DFT results

orthorhombic ScSbO$_4$ [Cmmm], temperature: 300
functional: r2SCAN meta-GGA
lattice thermal conductivity along the most conductive direction at 300 K (BTE, r2SCAN): 52.30 W/(m·K)
average lattice thermal conductivity κ$_L$ at 300 K without isotope scattering (Boltzmann transport equation, r2SCAN): 34.52 W/(m·K)
r2SCAN BTE 4ph share of heat-carrying phonon scattering at T = 300 K: 4.0 %
phonon mean free path at which the normalized cumulative κ$_L$ reaches 0.5 (BTE with r2SCAN, T = 300 K): 65.9 nm
aa component of the lattice thermal conductivity tensor at 300 K (BTE with r2SCAN force constants): 20.08 W/(m·K)
κ$_L$ along b at 300 K (r2SCAN, phonon BTE): 30.60 W/(m·K)

tetragonal Be$_2$GeO$_4$ [I-4], temperature: 300
functional: r2SCAN meta-GGA
lattice thermal conductivity along the most conductive direction at 300 K (BTE, r2SCAN): 58.89 W/(m·K)
average lattice thermal conductivity κ$_L$ at 300 K without isotope scattering (Boltzmann transport equation, r2SCAN): 62.07 W/(m·K)
r2SCAN BTE 4ph share of heat-carrying phonon scattering at T = 300 K: 2.0 %
phonon mean free path at which the normalized cumulative κ$_L$ reaches 0.5 (BTE with r2SCAN, T = 300 K): 218.7 nm
aa component of the lattice thermal conductivity tensor at 300 K (BTE with r2SCAN force constants): 58.89 W/(m·K)
κ$_L$ along b at 300 K (r2SCAN, phonon BTE): 58.89 W/(m·K)

aluminium nitride
functional: r2SCAN meta-GGA
aa component of the lattice thermal conductivity tensor at 300 K (BTE with r2SCAN force constants): 349.49 W/(m·K)
κ$_L$ along b at 300 K (r2SCAN, phonon BTE): 349.49 W/(m·K)
phonon thermal conductivity along the c axis at 300 K from r2SCAN Boltzmann transport calculations: 311.76 W/(m·K)
phonon mean free path at which the normalized cumulative κ$_L$ reaches 0.5 (BTE with r2SCAN, T = 300 K): 272.7 nm
average lattice thermal conductivity κ$_L$ at 300 K without isotope scattering (Boltzmann transport equation, r2SCAN): 337.22 W/(m·K)
r2SCAN BTE 4ph share of heat-carrying phonon scattering at T = 300 K: 2.1 %
measured: thermal conductivity 260 W/(m K) (wurtzite), thermal conductivity 170 W/(m K) (manufacturer's data)

rhombohedral calcium lanthanum nitride Ca$_4$LaN$_3$ [R-3m], (0001) face
functional: r2SCAN+rVV10
surface energy γ: 0.56 J/m²

cubic Sr$_2$Y$_6$SbSe$_7$ [Fm-3m], wavelength: 555, thickness: 200
functional: PBEsol, from the optical spectrum
free-carrier plasma energy: 3.30 eV

tetragonal LiAl(CN$_2$)$_2$ [P4$_2$/nnm]
functional: B3LYP
calculated direct band gap: 5.98 eV
D$_{calc}$: 1.82 g/cm3

triclinic tantalum vanadium oxide Ta$_3$V$_5$O$_{20}$ [P1]
functional: r2SCAN+U
D$_{calc}$: 4.20 g/cm3
ΔE vs. competing phases: 17 meV per atom

orthorhombic ordered Ga$_{0.2}$Al$_{0.8}$Sb [Imm2]
functional: r2SCAN+rVV10
lattice thermal conductivity along the most conductive direction at 300 K (BTE, r2SCAN): 41.83 W/(m·K)